Computed values

Q: What does r2SCAN give for Sc3CSb (space group Cmmm)?
A: The stiffness matrix element C11 is 190 GPa, the stiffness matrix element C12 is 37.0 GPa, the stiffness matrix element C13 is 37.6 GPa, the stiffness matrix element C22 is 200 GPa, the stiffness matrix element C23 is 34.4 GPa and the stiffness matrix element C33 is 232 GPa.

Task: estimate the r2SCAN result for Ca2Al3Ge (space group Pmm2, orthorhombic).
Answer: interband ε_2 at 0.5 eV 11, interband ε_2 at 0.75 eV 11, interband ε_2 at 1 eV 11, interband ε_2 at 1.25 eV 6.3, interband ε_2 at 1.5 eV 7.4 and interband ε_2 at 2 eV 22